DFT results

* ZrRhAs (Pnma, #62): DFT (r2SCAN) reflectance (450 nm) 50 %, reflectance (550 nm) 50 %, reflectance (633 nm) 54 %, reflectance (650 nm) 54 %